Calculated properties

iron (space group Im3̄m), Ni solute substituting for Fe at the edge dislocation with Burgers vector 1/2⟨111⟩, Burgers vector b = 1/2⟨111⟩, ξ = ⟨112⟩, glide on (110), linear defect density of 1 per 7.0 Å
functional: RPBE
bulk value of the shortest Ni bond length: 2.49 Å
Löwdin charge of Ni in the bulk: 0.30 e

GaN (space group P63mc), interstitial Ni at the threading edge (a-type) dislocation, Burgers vector 1/3⟨11-20⟩, line along [0001], glide plane (1-100), core structure: 5/7 ring, one defect per 10.4 Å of line
functional: r²SCAN
remark: an electronic state is unsure
distance between nickel and its closest atom in the bulk, charge +1: 1.84 Å
Löwdin charge of Ni in the bulk, charge state +1: 0.88 e
Hirshfeld magnetic moment of Ni in the bulk in charge state +1: 0.73 μ_B